r2SCAN+rVV10 gives the band of the antisymmetric W-F stretch of F bonded to W (mixed with the W-O stretch of OH bonded to Ga and W; the lower in wavenumber of 2 such; one mode per cell) at the reacting site before the step O-WF5* + H2O → O-WF4(OH)* + HF (earlier: WF6 binds at O-H and loses F as HF) on amorphous InGaZnO4 with 6.9 OH/nm² (slab model with a cell area of 1.2 nm²) (remark: one small patch, and a learned potential made the glass; less sure, as it couples to atoms that were held) a proportion of the band due to the named motion of 57 %.
ωB97X-D3(BJ) predicts that the post-reactive complex for GaH2(C2H5) + AlH3 → GaH3 + AlH2(C2H5) (ligand exchange, gas phase) (singlet spin state) has an Al–C distance (bond formed in the reaction) of 1.95 Å and a Mayer bond order of the Al–C bond formed in the reaction of 1.05.
DFT-PBEsol gives the band of the Mo-O stretch of OH bonded to Mo and Zn (mixed with the skeletal bend at Zn bonded to four O; one mode per cell) at the reacting site after the step O-H* + MoO2Cl2 → O-MoO2Cl* + HCl on OH-terminated wurtzite ZnO(0001) (5.6 bridging OH nm⁻²) (slab model with a cell area of 1.1 nm²) (remark: not checked against measurements; the slab has an unscreened polarization field; the product may have lower forms) an infrared band strength per cell for out-of-plane polarisation of 0.0 km/mol.
spin-polarized r2SCAN+rVV10 on geometries relaxed without spin gives a Pca2_1 Hf0.5Zr0.5O2(001) ferroelectric capacitor with RuAl(110) top and bottom electrodes in short circuit (8 cation planes thick, ordered alloy, CsCl-type RuAl strained to fit the film, abrupt single-domain model, polarization counted from cubic fluorite, with 1/2 O removed and 1/2 F added for each outermost cation at its top interface, polarized away from the top interface) (remark: the same calculation in HSE06 missed its lab check) an electron Schottky barrier height with polarization pointing away from the interface of 1.53 eV, a φBn at the interface where P points from the film into the electrode of 1.69 eV, an EF − EV at the interface that the polarisation points away from of 3.09 eV and a hole injection barrier at the electrode to which the polarization points of 2.92 eV.
LAK on r2SCAN geometries gives an O atom (bonded to 3 Ga at 1.85 to 1.89 Å) in amorphous Ga-Zn oxide (Ga:Zn = 1:2) (defect-free, quenched sample 4) (remark: such values missed their lab check; a learned potential made the glass) a nuclear quadrupole coupling constant C_Q of ¹⁷O of 5.38 MHz.
HSE06 + one-dimensional multiphonon theory predicts that the nitrogen interstitial in m-ZrO2 (total spin moment of 1 μB in the +4 charge state and 0 μB in the +3 charge state, with a metastable structure in the +4 charge state) (remark: one charge is never the lowest (negative U); the host also self-traps holes; from an extrapolated curve; the repulsion is overstated; such values missed their lab check badly, and real capture can be far faster) has a direct multiphonon hole capture cross-section at room temperature, charge state +3 of 1.4e-24 cm², a direct multiphonon hole capture cross-section at 450 K, charge state +3 of 1.7e-22 cm² and a Cp (300 K, direct multiphonon capture, defect charge q = +3 before capture) of 8.8e-18 cm³/s.
optB88-vdW//rev-vdW-DF2 predicts that the CHCHCHCHCCH* fragmentation step giving CHCHCHCH* + CHC* on a HfN(100) slab with an Hf/N mixed termination (remark: not checked against measurements) has a reaction energy for separately adsorbed reactants and products of 0.53 eV.
RPBE//rev-vdW-DF2 gives the Rh(hfac)(CO)2* → Rh(hfac)(CO)* + CO* step on a rhodium(211) surface precovered with 5.6 oxygen atoms per nm² (1.78 nm² cell, hfac: hexafluoroacetylacetonate) (remark: the reactant is unbound in this method, so this means little) an Ea from the adsorbed reactant of 0.19 eV.
rev-vdW-DF2 gives the band of the Si-O stretch of OH bonded to Si (mixed with the motion of the slab's own bonds; 2 modes per cell) at the reacting site before the step O-HfCl3* + iPrOH → O-HfCl2(OiPr)* + HCl (earlier: HfCl4 binds at O-H and loses Cl as HCl) on α-cristobalite SiO2(101) slab bearing 4.9 single silanols (≡Si-OH) per square nanometer of surface (slab model with a cell area of 1.6 nm²) (remark: not checked against measurements) an infrared band strength per cell for out-of-plane polarisation of 2.4 km/mol.
harmonic transition-state theory on RPBE//rev-vdW-DF2 gives the elementary step Si3H8* + F* → SiH3SiH2SiH2* + HF* on Si/Ti-terminated Ti5Si3(0001) (remark: the program warned about an electronic state; an adsorbate has partly split; a much lower path may exist; only an estimate, as no saddle converged) a log10 of the reverse rate coefficient in s⁻¹ per surface site at 300 °C, for unit coverages of the reacting species of 6.9.
ωB97X-D3(BJ) predicts that the transition state for the gas-phase protolysis reaction SiF4 + (CH3)2NNH2 → SiF3NHN(CH3)2 + HF (singlet PES) has an imaginary frequency ν‡ (absolute value) of 693 1/cm and a Σq_Hirshfeld (atoms of reactant 1) of -0.24 e.
DFT (r2SCAN) gives H at the W(001)/TiN(001) coincidence interface (areal solute density 1/0.80 nm⁻², commensurate 8:9 surface cells, θ = 45°, ε(TiN) = -0.2%, -0.2%) (remark: not checked against measurements; an idealized interface, with no sites tried inside the TiN) an EFS^seg, bulk W interstitial site to TiN fracture surface (negative if bound) of -0.72 eV.
r2SCAN+rVV10 with PBEsol's Born charges and ε∞ gives Ruddlesden-Popper Sr4Sn3O10 (stress-free, space group P21/c, the ideal Ruddlesden-Popper cell's axes a ≤ b, single domain at 0 K and fixed strain) (remark: the Ruddlesden-Popper cell can't hold tilts that may lower it) a lowest principal value of the static dielectric constant κ of 13.4, a median eigenvalue of the static permittivity tensor εs of 14.9 and a largest principal component of the total (electronic + ionic) static dielectric tensor of 19.7.
r2SCAN on HSE06 geometries gives a beryllium–iron defect pair (Be_Ga–Fe_Ga) in hexagonal GaN (charge 0, spin 3, about C1 symmetry, nucleus: Ga with 4 N at 1.93 to 1.95 Å, 3.16 Å from the atom with the most spin) (remark: a state with opposed spins is lower; not HSE06's ground state; the isotropic part lacks core polarization; in a test radical the isotropic part was over 25% off the all-electron value) an isotropic hf interaction constant a of ⁶⁹Ga of -10.3 MHz and a Ga-69 dipolar hyperfine constant A_dip (A∥ = A_iso + 2A_dip) of 0.79 MHz.
r2SCAN+rVV10 gives a surface N atom (bonded to 2 H and Si, and to Hf of the adsorbate; donating an H bond to O; 0.5 Å below the adsorbate-free surface's top heavy atom; one of 2 alike) beside intact adsorbed HfF4 on amorphous Si2N2O surface with NH2, OH and NH densities of 1.7, 3.4 and 3.4 nm⁻², respectively (adsorbed at an areal density of 0.85/nm²) (remark: one small patch, and a learned potential made the glass; the surface is metastable, as it has a lower form) a N-H bond distance of 1.02 Å, a N-Si bond distance of 1.74 Å, a surface–adsorbate N–Hf bond length of 2.41 Å and a H···O distance as donor D in D–H···O of 2.28 Å.
PBEsol on HSE06 geometries predicts that a nitrogen–phosphorus defect pair (N_O–P_Si) in tetragonal HfSiO4 in #141 (charge +1, spin 1/2, about Cs symmetry, nucleus: Hf with 7 O at 2.07 to 2.29 Å and 1 N at 2.24 Å, 2.24 Å from the atom with the most spin) has an atomic spin population (Voronoi partitioning) of -0.005 electrons.